Computed values

* a-SiO2 with a surface OH coverage of 4.1 per nm², reaction [C2H3O2]* + Ti(NMe2)4 → NMe2* + [C2H3O2]Ti(NMe2)3 (Ti(NMe2)4 = tetrakis(dimethylamido)titanium) at a full inhibitor layer of acetic acid (bound by AcOH + OH* → C2H3O2* + H2O; 3.4 per nm²), less one molecule per cell,, 1.45 nm² cell, gas at 10 Pa: transition-state theory on rev-vdW-DF2//r2SCAN+rVV10 (remark: not checked against measurements; an unconfirmed saddle; one patch of a glass that a learned potential made; the separated products may be too high; the slab has a lower form; with estimated vibrations) log10 of the net rate per site in s⁻¹, ignoring competing reactions (150 °C) -8.6, log10 of the net rate per site in s⁻¹, ignoring competing reactions (250 °C) -8.2, log10 of the net rate per site in s⁻¹, ignoring competing reactions (350 °C) -7.9